Calculated properties

## CoMgLiNaF6 (R3)
HSE06 hybrid DFT results
bulk modulus B: 75 GPa

## Mo4As3P (Pm)
r2SCAN meta-GGA results
bulk modulus B: 184 GPa

## Ni5Pt2 (C2/m)
MACE-MPA-0 (machine-learned potential) results
bulk modulus B: 215 GPa

## LiK2BP2 (C2/m)
GGA-PBEsol results
bulk modulus B: 24 GPa

## AgAuZrHf (P4mm)
PET-OMAD-S (machine-learned potential) results
bulk modulus B: 128 GPa

## P2WO8 (P-3m1)
rVV10 results
bulk modulus B: 80 GPa

## Mg2SeIBr (C2/m)
rVV10 results
bulk modulus B: 28 GPa

## Cu5Co2 (R-3m)
MACE-MPA-0 (machine-learned potential) results
bulk modulus B: 143 GPa

## Ag3Cs3AsP (R3m)
r2SCAN meta-GGA results
bulk modulus B: 22 GPa

## Ba8AgAs5 (I-4)
SevenNet-l3i5 (machine-learned potential) results
bulk modulus B: 21 GPa

## Sn3Ir4MgSr2 (P-4m2)
MACE-MPA-0 (machine-learned potential) results
bulk modulus B: 93 GPa

## ZrCaLi2As4 (P4mm)
PET-OMAD-S (machine-learned potential) results
bulk modulus B: 65 GPa

## Ge8Sn4SeSTe10 (Cm)
MACE-MPA-0 (machine-learned potential) results
bulk modulus B: 29 GPa

## Bi2AlGaO6 (Pcc2)
SevenNet-0 (machine-learned potential) results
bulk modulus B: 80 GPa

## PbMgBa (P4/nmm)
GGA-PBEsol results
bulk modulus B: 31 GPa

## BaV2CoO8 (P-3)
SevenNet-0 (machine-learned potential) results
remark: doubtful: it relaxed to a cell whose proportions differ from the given one's by over 8%
bulk modulus B: 27 GPa

## Co2Pt2Ni7 (C2/m)
EAM (force field) results
bulk modulus B: 192 GPa

## Mg2In5Bi (Pbam)
PET-MAD-S 1.6 (machine-learned potential) results
bulk modulus B: 43 GPa

## InAl2Fe3Co6 (Immm)
r2SCAN meta-GGA results
bulk modulus B: 185 GPa

## Ag2GeS2Te (Cmc21)
PET-OMat-S (machine-learned potential) results
bulk modulus B: 46 GPa

## Bi2LiK2Rb2Cs (R-3m)
MACE-MPA-0 (machine-learned potential) results
bulk modulus B: 12 GPa

## Ir4Cr (I4/m)
MACE-MPA-0 (machine-learned potential) results
bulk modulus B: 362 GPa

## Co2Ni3Cu2 (Cm)
PET-OMat-S (machine-learned potential) results
bulk modulus B: 182 GPa

## Al4ScY5 (P4/mmm)
GGA-PBEsol results
bulk modulus B: 62 GPa

## Pd3NiSr4Se8 (C2/m)
SevenNet-0 (machine-learned potential) results
bulk modulus B: 35 GPa

## ZrHfN (P3m1)
GGA-PBEsol results
bulk modulus B: 169 GPa

## BiAu2AgCa4 (R-3m)
PET-OMat-S (machine-learned potential) results
bulk modulus B: 33 GPa

## ordered Ba0.5Sr0.5Ge (Pmc21)
PET-MAD-S 1.6 (machine-learned potential) results
bulk modulus B: 38 GPa

## ordered Sn0.6Si0.4 (Imm2)
PET-OMAD-S (machine-learned potential) results
bulk modulus B: 53 GPa

## ordered Hg0.5Zn0.5S (Pmn21)
Stillinger-Weber (force field) results
bulk modulus B: 74 GPa

## Mo3MnGa2C2 (P3m1)
GGA-PBEsol results
bulk modulus B: 204 GPa

## PtFe2Ta (I-4m2)
EAM (force field) results
bulk modulus B: 219 GPa